Compound, System, Theory, Remark, Result
MoO2I2(ads) → MoO2I(ads) + I(ads) on the Mo(110) surface, -, harmonic transition-state theory on r2SCAN+rVV10//rev-vdW-DF2, the same calculation in rev-vdW-DF2 missed its lab check on barriers; it probably has a faster way to split, "log10(k_1/s⁻¹), forward step, T = 200 °C 8.6; log10(k_1/s⁻¹), forward step, T = 300 °C 9.3; log10(k_1/s⁻¹), forward step, T = 400 °C 9.8; log10 of the reactive sticking probability at 300 °C 0.0"
the reaction RuCp2* → Ru(Cp)* + (Cp)* on Ru(0001) precovered with 5.0 O per nm², 1.59 nm² cell, harmonic transition-state theory on RPBE//rev-vdW-DF2, "DFT didn't follow the whole path; may be too fast, as any rise to the separated fragments isn't counted; the reactant is unbound in this method, so this means little", "log10(k_1/s⁻¹), forward step, T = 200 °C -6.2; log10(k_1/s⁻¹), forward step, T = 300 °C -3.0; log10(k_1/s⁻¹), forward step, T = 400 °C -0.8"
Ir(CH2CHCH2)(ads) → Ir(CH2CCH2)(ads) + H(ads) on the Ir(111) surface, -, harmonic transition-state theory on optB88-vdW//rev-vdW-DF2, the same calculation in rev-vdW-DF2 missed its lab check on barriers, "log10(k_1/s⁻¹), forward step, T = 200 °C 2.0; log10(k_1/s⁻¹), forward step, T = 300 °C 3.8; log10(k_1/s⁻¹), forward step, T = 400 °C 5.0; 300 °C reverse rate constant per site at unit coverages, log10(k/s⁻¹) 7.0"
CH2CHCHCHO(ads) → CH2CHCHCO(ads) + H(ads) on the Rh(111) surface, -, harmonic transition-state theory on rev-vdW-DF2, this method missed its lab check on barriers, "log10(k_1/s⁻¹), forward step, T = 200 °C 10.8; log10(k_1/s⁻¹), forward step, T = 300 °C 11.1; log10(k_1/s⁻¹), forward step, T = 400 °C 11.4; 300 °C reverse rate constant per site at unit coverages, log10(k/s⁻¹) 7.6"